DFT results

Formula  Space group  System  Functional  Remark  Top optical phonon [cm⁻¹]
tetragonal In4MnPd5  P4/mmm  -  PBEsol  not the ground state; without LO-TO splitting  212
tetragonal Ti2WB2  P4/mbm  -  PET-MAD-S 1.6 (machine-learned potential)  without LO-TO splitting  626
tetragonal ordered In0.5Al0.5Te  I4/mcm  -  r²SCAN  without LO-TO splitting  345
AsNi2GaO6  R3  -  PBEsol  without LO-TO splitting  635
monoclinic C4H6Se  C2/c  -  r2SCAN+D3(BJ)  without LO-TO splitting  3142
Fe6SnGe  P4/mmm  -  MACE-MPA-0 (machine-learned potential)  without LO-TO splitting  237
trigonal PbCd2Te3  P3m1  -  PET-OMAD-S (machine-learned potential)  without LO-TO splitting  151
trigonal Ti3TaTl2C2  P3m1  -  HSE06  without LO-TO splitting  660
Cu2CoAl3  P4/mmm  -  PET-OMat-S (machine-learned potential)  without LO-TO splitting  367
tetragonal TiCoNi2Ge2  P4mm  -  PET-OMat-S (machine-learned potential)  without LO-TO splitting  305
hexagonal ordered Nb3Ga0.5Al0.5  P-6m2  -  MACE-MPA-0 (machine-learned potential)  without LO-TO splitting  271
Zr2TiMg3  P4/mmm  -  PBEsol  without LO-TO splitting  279
tetragonal UAsTe  P4/nmm  +1.5% (001) biaxial strain  MACE-MPA-0 (machine-learned potential)  without LO-TO splitting  158
tetragonal Hg5CrNi2O8  P4/mmm  -  SevenNet-0 (machine-learned potential)  without LO-TO splitting  533
Sc5Ag4Al  P4/mmm  -  PBEsol  without LO-TO splitting  276
hexagonal Ba6CdBiSb  P-6  -  SevenNet-0 (machine-learned potential)  without LO-TO splitting  80